Calculations on a (100)-oriented PbSnS₂ surface (space group Pmmn, no. 59) (4.1 Å film) with r²SCAN yield a conduction band minimum below the vacuum level of 3.22 eV.